{"formula": "Mn3P", "case": "(001) film, about 9 Å thick, with Cr for the outermost Mn", "xc": "PBEsol+DMFT", "maximum long-time d-shell magnetic moment in the paramagnetic phase [Bohr magnetons]": 2.847, "max. d-shell μ_inst [Bohr magnetons]": 3.156}
{"formula": "monoclinic HgZn4Se3STe", "sg": "Pm, monoclinic", "xc": "DFT-PBEsol", "ΔE_mix vs. R3m HgZn4Se4Te and R3m HgZn4S4Te [meV per atom]": 5.877}
{"formula": "BaZn2InSn", "sg": "P4/nmm", "case": "(100) surface, 4.6 Å film", "xc": "DFT-HSE06", "remark": "doubtful: it includes the strain energy of another functional's geometry", "γ_surf [J/m^2]": 0.72}
{"formula": "orthorhombic MgNiO2", "sg": "Pmmm, orthorhombic", "case": "iron atom occupying a nickel lattice site, 1 in 8", "xc": "DFT-HSE06", "calculated E_gap (HOMO-LUMO) [eV]": 2.905, "net spin magnetization integrated over the cell [Bohr magnetons]": 2, "max. atomic spin moment m_s [Bohr magnetons]": 3.532}
{"formula": "Ga5AlSb6", "sg": "Pmm2", "case": "In substituting for Al, 1 in 4", "xc": "PET-MAD-S 1.6+D3(BJ) (machine-learned potential)", "substitution energy E_sub [eV]": 0.12}
{"formula": "Mn5Si3-type Y5Si3", "case": "cadmium atom occupying a silicon lattice site, 8.33% Cd", "xc": "DFT-PBEsol", "near-Fermi-level density of states (DOS, window half-width ≈ 0.4 eV) [states/eV per atom]": 0.759}
{"formula": "YNi3Si2", "sg": "P63/mmc", "xc": "DFT-r2SCAN", "a [Å]": 3.903, "c [Å]": 12.91}
{"formula": "MgCuP", "sg": "P4/nmm", "case": "(001) surface, 6.1 Å film", "xc": "DFT-HSE06", "ionisation energy [eV]": 3.40}
{"formula": "magnetite (Fe3O4)", "sg": "Fd-3m, cubic", "case": "zirconium atom occupying an iron lattice site (4-fold site), 1 in 12", "xc": "AM05", "near-Fermi-level density of states (DOS, window half-width ≈ 0.4 eV) [states/eV per atom]": 0.806, "near-E_F spin polarization [%]": -42.76, "net spin magnetization integrated over the cell [Bohr magnetons]": 48.95, "max. atomic spin moment m_s [Bohr magnetons]": 3.922}
{"formula": "rhombohedral Ni2Se3", "sg": "R-3c, rhombohedral", "case": "(0001) face, 5.2 Å film", "xc": "PBEsol+SOC", "work function [eV]": 5.40}
{"formula": "K2NiF4-type K2ZnF4", "case": "neutral fluorine vacancy defect (2-fold site), 35-atom cell", "xc": "DFT-PBEsol", "net spin magnetization integrated over the cell [Bohr magnetons]": 1, "max. atomic spin moment m_s [Bohr magnetons]": 0.111}
{"formula": "trigonal TiMo3C2N2", "sg": "P3m1, trigonal", "case": "neutral molybdenum vacancy defect (site 1 of 3), 32-atom cell", "xc": "DFT-PBEsol", "remark": "doubtful", "net spin magnetization integrated over the cell [Bohr magnetons]": 0.175}
{"formula": "tetragonal Sc2FeAl4Ge2", "sg": "I4/mmm, tetragonal", "case": "(100) face, 6.0 Å film", "xc": "EV93", "work function [eV]": 3.84}
{"formula": "trigonal Nb4VC2N3", "sg": "P3m1, trigonal", "xc": "DFT (LDA)", "near-Fermi-level density of states (DOS, window half-width ≈ 0.4 eV) [states/eV per atom]": 0.501}
{"formula": "Zr4N5", "sg": "C2/m", "case": "neutral Zr vacancy (site 1 of 2), 27-atom cell", "xc": "DFT-r2SCAN", "average outward breathing displacement of the defect's nearest neighbours [Å]": 0.176, "maximum atomic displacement in the host lattice [Å]": 0.277}
{"formula": "orthorhombic Mg2ZnS2Se", "sg": "Cmc21, orthorhombic", "case": "(110) face, 6.0 Å film", "xc": "HISS", "calculated energy gap [eV]": 4.46}